BEEF-vdW gives orthorhombic CaPtGa₂(001) in Cmcm (thickness t = 6.9 Å) a density of states N(E) averaged over approximately EF ± 0.2 eV of 0.457 states/eV per atom.

r2SCAN gives rhombohedral Sc₄RhInGa₂ in R3̄m a density of states N(E) averaged over approximately EF ± 0.2 eV of 0.450 states/eV per atom.

rMS-RPBEl gives hexagonal Ir₅Co in P6̄2m (remark: not the ground state) a density of states N(E) averaged over approximately EF ± 0.2 eV of 1.242 states/eV per atom, a spin polarization near the Fermi level of 3.56 % and a maximum local spin moment of 1.739 μ_B.

HISS+SOC gives monoclinic Ir₂Rh₃(010) in P2₁/m (thickness t = 5.7 Å) (remark: doubtful) a density of states N(E) averaged over approximately EF ± 0.2 eV of 0.863 states/eV per atom.

r2SCAN gives orthorhombic CaY₂Au₂CuIn₃(110) in Amm2 (thickness t = 3.6 Å) a density of states N(E) averaged over approximately EF ± 0.2 eV of 0.723 states/eV per atom.

HSE06 predicts that tetragonal Nb₂Ni(101) in I4/mcm (thickness t = 11.4 Å) has a density of states N(E) averaged over approximately EF ± 0.2 eV of 0.777 states/eV per atom.

HSE06 predicts that BaTeSe in Imm2 has a density of states N(E) averaged over approximately EF ± 0.2 eV of 0.184 states/eV per atom.

PBEsol predicts that a slab model of the (101̄0) surface of Ca₃PtAl₃Sn₂ (thickness ≈ 12 Å, indices referred to the ordered cell, Li substituted for the outermost Ca) has a density of states N(E) averaged over approximately EF ± 0.2 eV of 0.504 states/eV per atom.

HSE06 predicts that the (11-20) surface of BaAg2 in P6/mmm (7.2 Å film) has a density of states N(E) averaged over approximately EF ± 0.2 eV of 0.326 states/eV per atom.

HSE12s gives orthorhombic LaZnGe₂ in Cmcm a density of states N(E) averaged over approximately EF ± 0.2 eV of 0.279 states/eV per atom.

HSE12s predicts that rhombohedral TiNbMo₄Ru₂(101̄0) in R3̄m (thickness t = 6.4 Å) has a density of states N(E) averaged over approximately EF ± 0.2 eV of 0.688 states/eV per atom.

r2SCAN gives tetragonal Co₂Cu₅ in I4/mmm a density of states N(E) averaged over approximately EF ± 0.2 eV of 0.433 states/eV per atom, a spin polarization near the Fermi level of -38.54 % and a maximum local spin moment of 1.897 μ_B.

r²SCAN+SOC predicts that tetragonal MgHf₂Zr(110) in P4mm (thickness t = 4.4 Å) has a density of states N(E) averaged over approximately EF ± 0.2 eV of 1.078 states/eV per atom.

r²SCAN+SOC predicts that orthorhombic Sc₂Pt₄AlGe(010) in Amm2 (thickness t = 3.5 Å) (remark: doubtful) has a density of states N(E) averaged over approximately EF ± 0.2 eV of 0.469 states/eV per atom.

SCAN+rVV10 predicts that tetragonal Sr₄Sb₂N in I4/mmm has a density of states N(E) averaged over approximately EF ± 0.2 eV of 0.599 states/eV per atom.

MS0 predicts that monoclinic PtPd₄Bi in C2/m has a density of states N(E) averaged over approximately EF ± 0.2 eV of 0.697 states/eV per atom.

LDA gives tetragonal Mo₂CoNi in I4/mmm a density of states N(E) averaged over approximately EF ± 0.2 eV of 0.967 states/eV per atom, a mean Fermi velocity ⟨vF⟩ of 3.403 10⁵ m/s and a maximum local spin moment of 0.001 μ_B.

HSE06 predicts that monoclinic Ti₂TaMo₆(001) in C2/m (thickness t = 8.2 Å) has a density of states N(E) averaged over approximately EF ± 0.2 eV of 0.704 states/eV per atom.

r²SCAN-L predicts that tetragonal Mg₂Pd₃Zn(110) in P4/mmm (thickness t = 8.4 Å) (remark: doubtful) has a density of states N(E) averaged over approximately EF ± 0.2 eV of 0.365 states/eV per atom.

optPBE-vdW predicts that rhombohedral LaAg₂Zn in R3̄m has a density of states N(E) averaged over approximately EF ± 0.2 eV of 0.729 states/eV per atom and a mean Fermi velocity ⟨vF⟩ of 4.687 10⁵ m/s.

HSE06 gives trigonal VMo₂CrN₄(112̄0) in P3m1 (thickness t = 5.5 Å) a density of states N(E) averaged over approximately EF ± 0.2 eV of 0.337 states/eV per atom.

optB88-vdW predicts that rhombohedral Ba₆IrPt(112̄0) in R3̄ (thickness t = 7.6 Å) has a density of states N(E) averaged over approximately EF ± 0.2 eV of 0.945 states/eV per atom.

MS0 predicts that monoclinic Zr₂Ti₂N₃(001) in C2/m (thickness t = 15.3 Å) has a density of states N(E) averaged over approximately EF ± 0.2 eV of 0.495 states/eV per atom.

HSE06 predicts that monoclinic Mg₅Pd₆Sn(001) in P2/m (thickness t = 6.6 Å) has a density of states N(E) averaged over approximately EF ± 0.2 eV of 0.350 states/eV per atom.